DFT results

compound & symmetry & case & method & result & experiment \\
\hline
Co$_{7}$Pt$_{6}$ & R$\bar{3}$m & (11$\bar{2}$0) facet & r²SCAN & work function Φ 4.65 eV & - \\
KZnGa$_{2}$P$_{3}$ & Ama2 & temperature: 300 & HSE & lattice thermal conductivity along the most conductive direction at 300 K from the Boltzmann transport equation with HSE06 2.47 W/(m K); mean phonon thermal conductivity κ$_{ph}$ at 300 K for isotopically pure material (Boltzmann transport, HSE06) 1.99 W/(m K); relative weight of four-phonon processes in the scattering of heat-conducting phonons at 300 K with the HSE06 hybrid functional 24 %; Λ at κ$_{cum}$/κ$_{L}$ = 0.5 (HSE06 phonon BTE, 300 K) 6.5 nm; HSE06 lattice thermal conductivity in the a direction at 300 K from the phonon BTE 2.47 W/(m K); BTE-calculated LTC along the b axis at 300 K using HSE06 1.69 W/(m K) & - \\
Ta$_{2}$CAs$_{2}$ & R$\bar{3}$m & (0001) facet & r²SCAN+rVV10 & E$_{surf}$ 0.74 J/m^2 & - \\
GdFePd6 & Fm-3m & - & r²SCAN & crystallographic density D$_{x}$ 11.12 g cm⁻³; ΔE vs. competing phases 54 meV/atom; cohesive energy 4.61 eV per atom; density of states at the Fermi energy 0.34 per eV per atom & - \\
In2GeAs & P-4m2 & - & r²SCAN & net magnetic moment μ 0.00 Bohr magnetons per atom & - \\
Sm$_{6}$CrO$_{12}$ & R$\bar{3}$ & - & r²SCAN & crystallographic density D$_{x}$ 7.06 g cm⁻³; ΔE vs. competing phases 116 meV/atom & - \\
Tl$_{2}$Ba$_{2}$Bi$_{2}$Mg$_{11}$F$_{34}$ & P$\bar{1}$ & temperature: 300 & Boltzmann equation in PET-MAD, on a structure that the potential relaxed and DFT didn't & direction-averaged lattice thermal conductivity at 300 K from the phonon BTE with a machine-learning interatomic potential 1.10 W/(m K); lattice thermal conductivity along the most conductive direction at 300 K from the Boltzmann transport equation with a machine-learned potential 1.19 W/(m K); Boltzmann-transport lattice thermal conductivity κ$_{l}$ along the poorest-conducting direction at 300 K from a machine-learned force field 0.98 W/(m K); lattice thermal conductivity anisotropy ratio κ$_{max}$/κ$_{min}$ at 300 K (BTE, machine-learned potential) 1.21; orientation-averaged phonon thermal conductivity at 300 K excluding phonon-isotope scattering (BTE with MLIP force constants) 1.10 W/(m K); phonon ⟨Γ/ω⟩ at 300 K (MLIP, BTE) 4.29 % & - \\
SnWO$_{4}$ & P2$_{1}$3 & - & r²SCANh & computed smallest direct band-gap energy E$_{g}$,dir 4.70 eV; computed E$_{gap}$ with SO coupling 4.51 eV; crystallographic density D$_{x}$ 6.10 g cm⁻³; ΔE vs. competing phases 30 meV/atom & optical gap = 2.91 eV (β, powder, microcubes) \\